Simulation summary

r2SCAN meta-GGA gives a Mg–N defect pair (Mg_{Zn}–N_{O}) in IGZO (P2/m) (ordered cation arrangement, at the O site with 2 Ga and 2 Zn nearest neighbours, mean distance 1.99 Å, net magnetization 1 μB in charge state +2 and 0 μB in charge state +1, metastable structure in charge state +1) (remark: one charge is never the lowest (negative U); the pair isn't bound at some charges; this method missed its lab check) a transition level above valence band (+2/+1) of 0.51 eV and a transition level below conduction band (+2/+1) of 1.28 eV.

rev-vdW-DF2 predicts that Pd adatom defect on a suspended 1T-SnSe2 monolayer (remark: depends on the cell's size; the adatom has sunk in, nearly as a split interstitial; such values missed their lab check) has a transition level above valence band (+2/+1) of -0.56 eV, a transition level below conduction band (+2/+1) of 1.27 eV and a transition level relative to the vacuum level (+2/+1) of -6.73 eV.

HSE06 hybrid DFT predicts that Nb incorporated on the B sublattice (Nb_{B}) in Al7BN8 (Cm) (ordered phase of the alloy) (remark: less sure for a partly filled d or f shell; the host's gap may be too narrow) has a transition level above valence band (+2/+1) of 2.40 eV, a transition level below conduction band (+2/+1) of 2.65 eV, a transition level above valence band (+1/0) of 3.08 eV and a transition level below conduction band (+1/0) of 1.96 eV.

HSE06 hybrid DFT predicts that Bi on Al's site in Ga7AlAs8 (F-43m) (an ordered alloy) (remark: spin-orbit coupling matters here, and is left out) has a transition level above valence band (+2/+1) of 0.41 eV, a transition level below conduction band (+2/+1) of 1.07 eV, a transition level above valence band (+1/0) of 0.92 eV and a transition level below conduction band (+1/0) of 0.57 eV.

DD-RSH-CAM predicts that Ba incorporated on the Al sublattice (Ba_{Al}) in ordered AlSb0.75As0.25 (P-43m) (ordered phase of the alloy) (remark: not converged with the cell's size; spin-orbit coupling matters here, and is left out; a charge may not be stable; this method missed its lab check) has a transition level above valence band (+1/0) of 0.09 eV and a transition level below conduction band (+1/0) of 1.38 eV.

r2SCAN meta-GGA gives interstitial Ni in a-SiCN:H with 21 at.% H (mean over the most stable site of each cell) (remark: not checked against measurements; the glass is a bond-switching model; the guest binds to a flaw of the glass in some cells) a transition level above valence band (+2/0) of 0.74 eV and a transition level above valence band (0/-1) of 1.82 eV.

r2SCAN meta-GGA predicts that a Ga–Mg defect pair (Ga_{As}–Mg_{Ga}) in zinc-blende gallium arsenide (lowest formation energy configuration for each q) (remark: one charge would lose its carrier to a band) has a transition level above valence band (+3/0) of -0.24 eV, a pressure coefficient of the transition level's height above the valence band (+3/0) of -24 meV/GPa and a pressure coefficient of the transition level's depth below the conduction band (+3/0) of 134 meV/GPa.

G0W0 from r2SCAN + r2SCAN relaxation energies predicts that Pb incorporated on the Al sublattice (Pb_{Al}) in α-aluminum fluoride (R-3c) (remark: spin-orbit coupling matters here, and is left out; the host's gap may be too narrow; not converged with the cell's size; not checked against measurements) has a transition level above valence band (+1/0) of 5.83 eV and a transition level above valence band (0/-1) of 6.51 eV.

DD-RSH-CAM predicts that interstitial Ti in MgAl2O4 spinel (Fd-3m) (remark: a lower state may be missing; less sure for a partly filled d or f shell; the host's gap may be too wide; this method missed its lab check) has a transition level above valence band (+4/+3) of 3.37 eV, a transition level below conduction band (+4/+3) of 5.87 eV, a transition level above valence band (+3/+2) of 5.52 eV, a transition level below conduction band (+3/+2) of 3.71 eV, a transition level above valence band (+2/+1) of 7.87 eV and a transition level below conduction band (+2/+1) of 1.37 eV.

HSE06 hybrid DFT predicts that Ti incorporated on the In sublattice (Ti_{In}) in ordered In0.25Al0.75P (P-43m) (ordered phase of the alloy) (remark: less sure for a partly filled d or f shell; the host's gap may be too narrow; this method missed its lab check) has a transition level above valence band (+1/0) of 0.88 eV, a transition level below conduction band (+1/0) of 1.52 eV, a transition level above valence band (0/-1) of 1.96 eV and a transition level below conduction band (0/-1) of 0.44 eV.

HSE06 hybrid DFT gives an adatom of H on free-standing monolayer WSe2 (2H) under 2% biaxial compression (remark: the same atoms are lower as another defect; such values missed their lab check) a transition level above valence band (+1/0) of 0.84 eV, a transition level below conduction band (+1/0) of 1.31 eV, a transition level relative to the vacuum level (+1/0) of -4.56 eV, a transition level above valence band (0/-1) of 1.68 eV, a transition level below conduction band (0/-1) of 0.47 eV and a transition level relative to the vacuum level (0/-1) of -3.73 eV.

HSE06 hybrid DFT predicts that Sc on Zr's site in HfZrO4 (P21) (an ordered alloy) (remark: less sure for a partly filled d or f shell; the host's gap may be too narrow; not checked against measurements) has a transition level above valence band (+1/-1) of 1.04 eV and a transition level below conduction band (+1/-1) of 4.70 eV.

r2SCAN with HSE06 band edges predicts that interstitial Ti (Ti_{i}) in silicon carbodiimide nitride (Aea2) (remark: a lower state may be missing; less sure for a partly filled d or f shell; the host's gap may be too narrow) has a transition level above valence band (+1/0) of 2.68 eV, a transition level below conduction band (+1/0) of 3.09 eV, a transition level above valence band (0/-1) of 3.76 eV, a transition level below conduction band (0/-1) of 2.02 eV, a transition level above valence band (-1/-2) of 4.18 eV and a transition level below conduction band (-1/-2) of 1.59 eV.

HSE06 hybrid DFT gives Rh incorporated on the Pb sublattice (Rh_{Pb}) in PZT 50/50 (R3m) (at the 3a Wyckoff position with 9 O nearest neighbours, average distance 2.77 Å) (remark: less sure for a partly filled d or f shell; a charge may not be stable; the host's gap is unsure) a transition level above valence band (+4/+3) of 0.34 eV, a transition level below conduction band (+4/+3) of 3.58 eV, a transition level above valence band (+3/+2) of 0.42 eV, a transition level below conduction band (+3/+2) of 3.50 eV, a transition level above valence band (+2/+1) of 0.46 eV and a transition level below conduction band (+2/+1) of 3.46 eV.

HSE06 hybrid DFT predicts that a Mg–S defect pair (Mg_{Si}–S_{O}) in α-quartz silica (P3221) (lowest formation energy configuration for each q) (remark: not checked against measurements) has a transition level above valence band (-1/-2) of 4.33 eV, a pressure coefficient of the transition level's height above the valence band (-1/-2) of 64 meV/GPa and a pressure coefficient of the transition level's depth below the conduction band (-1/-2) of 41 meV/GPa.

r2SCAN meta-GGA gives amorphous Si4O5N2 with one added Ge atom (mean over the most stable site of each cell) (remark: not checked against measurements; a learned potential made the glass; charge or spin leaves the guest in some cells) a transition level above valence band (+2/+1) of 1.53 eV and a transition level above valence band (+1/0) of 1.67 eV.